Calculated properties

Calculations on an O atom (bonded to 3 In and 1 Ga; to 2 In and 1 Ga without the defect; 3.55 Å from the defect) at an O vacancy holding one H (charge -1; as H on metal; the missing O was bonded to 2 In and 2 Zn; nearest metals Zn at 1.9 Å, In at 2.0 Å, In at 2.5 Å, Zn at 2.8 Å and In at 3.5 Å) in a-InGaZnO<sub>4</sub> (cooling rate 270 K/ps) with r2SCAN (remark: not checked against measurements; a learned potential made the glass; metals trap two of the electrons, and in HSE06 such forms are almost never as stable as charge +1; includes a lasting rearrangement of the glass; without the cell's charged background, about 0.2 eV higher per unit of positive charge; with the core hole its sign may differ) yield an O 1s binding energy shift without final-state effects, relative to the O average in the defect-free film of 0.37 eV and an initial-state ΔBE(O 1s) vs. the same atom without the defect of 0.16 eV.